Calculated properties

Q: What does RPBE+D4 give for Ag diffusion along the coincidence interface of Cu(111) with two sheets of graphene (matched at 12:13 surface cells, rotated by 16.1°, graphene strained by -1.5% and -1.5%) (remark: the same calculation in r2SCAN missed its lab check; an idealized interface; its electronic state is unsure; its dispersion energy is unsure)?
A: The migration barrier of the Ag interstitial or interstitialcy (along [-101]) is 0.74 eV and the migration barrier of the Ag interstitial or interstitialcy (along [1-21]) is 0.74 eV.